DFT results

At the RPBE//rev-vdW-DF2 level, the reaction Rh(MeCp)(chd)* + O* → Rh(MeCp)* + cyclo[CH(O)CHCH2CH2CHCH]* on Rh(100) (chd: 1,3-cyclohexadiene) (remark: an adsorbed state has a lower form, perhaps behind a barrier; the path may rise further; only an estimate, as no saddle converged) shows a reaction barrier referenced to the separately adsorbed reactants of 1.00 eV.
According to rev-vdW-DF2, the step Ir(C8H12)* + O* → Ir* + cyclo-CH(O)CH2CH2CHCHCH2CH2CH* on Ir(100) (cod: 1,5-cyclooctadiene) (remark: this method missed its lab check; only an estimate, as no saddle converged) has a reaction barrier referenced to the separately adsorbed reactants of 2.53 eV.